Computed values

crystal, symmetry, case, theory, result
monoclinic Al4P2AsSb, #8, "(010) facet, 8.1 Å thick layer", DFT (PBE), ionization potential 5.34 eV
CoPt3Ge2Si2, Pm, "neutral Pt-on-Co antisite, 32-atom cell", DFT (PBE), density of states within about 0.4 eV of the Fermi level 0.267 states/eV per atom